First-principles data

| Crystal | Symmetry | System | Method | Remark | Result |
|---|---|---|---|---|---|
| Ru2Al3 | I4/mmm | Os2Al3 structure, under uniaxial tensile stress along [001] | DFT (r2SCAN) | - | length of the most stretched Ru–Al bond at 12.5% tensile strain 3.468 angstrom; length of the most stretched Ru–Al bond at 15% tensile strain 3.610 angstrom; length of the most stretched Ru–Al bond at 16.2% tensile strain 3.689 angstrom; length of the most stretched Ru–Al bond at 17.5% tensile strain 3.780 angstrom; length of the most stretched Ru–Al bond at 20% tensile strain 3.973 angstrom |
| ruthenium monoaluminide (RuAl) | Pm-3m | tensile axis ∥ [110], all other σij = 0 | DFT (r2SCAN) | run without spin, though a magnetic state lies lower at the highest stress | length of the most stretched Ru–Al bond at 12.5% tensile strain 2.777 angstrom; length of the most stretched Ru–Al bond at 15% tensile strain 2.821 angstrom |